Computed values

InAl3As4 (P-43m), Nb_Al, alloy with an ordered atomic arrangement by r2SCAN meta-GGA => shortest Nb–As bond length, q = -1 2.59 Å, off-centre displacement of the Nb atom at charge -1 0.02 Å